r²SCAN run on TlCrO4Br in C2/m finished: valence-band separation Ev1 − Ev2 = 0.31 eV
r²SCAN run on Cu3H2Mo2O10 in P2_1/c, No. 14 finished: CBM effective mass = 6.40 m_e
r²SCAN run on Bi2P2PdPt7 in I4/mmm, No. 139 finished: palladium 4d occupation number per atom = 9.3, Pd 4d-band center vs. EF (occupied states) = -2.63 eV, platinum 5d occupation number per atom = 8.9, Pt 5d-band center vs. EF (occupied states) = -3.53 eV, bismuth 6s occupation number per atom = 1.9, Bi 6s-band center vs. EF (occupied states) = -11.02 eV
r²SCAN run on Bi2BrEuO4 in P4/mmm, No. 123 finished: zz component of the Bi electric-field-gradient tensor in its principal axis system = -21.8 ×10²¹ V/m², EFG asymmetry parameter η at the Bi site = 0.00, magnitude of CQ(Bi) = 222 MHz, highest Bi NQR frequency = 37.0 MHz, zz component of the O electric-field-gradient tensor in its principal axis system = 6.62 ×10²¹ V/m², EFG asymmetry parameter η at the O site = 0.83
r²SCAN run on Ni7Al3 in C2/m finished: volume per atom = 11.1 Å^3/atom
r²SCAN run on Ag2MgPd2 in C2/m, No. 12 finished: palladium 4d occupation number per atom = 9.6, Pd 4d-band center vs. EF (occupied states) = -2.44 eV, silver 4d occupation number per atom = 9.9, Ag 4d-band center vs. EF (occupied states) = -4.87 eV
r²SCAN run on BaCaZn2In2 in P-3m1 finished: mean atoms-in-molecules (AIM) basin volume for Ba = 31.3 Å³, mean atoms-in-molecules (AIM) basin volume for Ca = 14.2 Å³, mean atoms-in-molecules (AIM) basin volume for Zn = 25.3 Å³, mean atoms-in-molecules (AIM) basin volume for In = 33.8 Å³
r²SCAN run on CsPuIrO6 in C2/m finished: ΔHf = -1.88 eV per atom
r²SCAN run on BeH3K in P2_1/c, No. 14 finished: CBM effective mass = 1.00 m_e
r²SCAN run on AgAl5 in P-3m1, No. 164 finished: B0 = 96 GPa
r2SCAN+U run on Mg2Ni3O8 in C2/m finished: nickel 3d occupation number per atom = 7.9, mean energy of the filled nickel 3d states measured from the valence band edge = -3.85 eV, oxygen 2p occupation number per atom = 5.0, mean energy of the filled oxygen 2p states measured from the valence band edge = -2.92 eV
r²SCAN run on Ge4NbNi2Zr in P4mm, No. 99 finished: magnitude of CQ(Nb) = 35.6 MHz, highest Nb NQR frequency = 5.94 MHz, zz component of the Ni electric-field-gradient tensor in its principal axis system = 0.82 ×10²¹ V/m², EFG asymmetry parameter η at the Ni site = 0.97, magnitude of CQ(Ni) = 3.20 MHz, highest Ni NQR frequency = 1.83 MHz
r²SCAN run on Ga2Ni3Yb in P6/mmm, No. 191 finished: mean atoms-in-molecules (AIM) basin volume for Yb = 15.6 Å³, mean atoms-in-molecules (AIM) basin volume for Ni = 14.2 Å³, mean atoms-in-molecules (AIM) basin volume for Ga = 14.7 Å³
r²SCAN run on HfOZr3 in Pm-3m, No. 221 (remark: metallic, and in good metals electrons carry most of the heat) finished: Wiedemann–Franz electronic thermal conductivity at 300 K = 32 W/(m·K), bulk/shear modulus ratio = 1.85, P-wave velocity VP = 5.28 km/s, transverse sound velocity = 2.95 km/s, average sound velocity = 3.29 km/s, θD = 369 K, minimum lattice thermal conductivity = 0.89 W/(m·K)
r2SCAN shifted to the HSE06 gap run on Er2Li3NdSe6 in C2/m, No. 12 finished: RI (λ = 589 nm, ⊥ ab plane) = 2.54, index of refraction along a at a wavelength of 589 nm = 2.70, n (E ∥ b, λ = 589 nm) = 2.70
r²SCAN run on Al4NiSc2Si2 in I4/mmm, No. 139 finished: elastic modulus c11 = 200 GPa, elastic modulus c12 = 57.1 GPa, elastic modulus c13 = 61.2 GPa, elastic modulus c33 = 227 GPa, elastic modulus c44 = 62.5 GPa, elastic modulus c66 = 71.2 GPa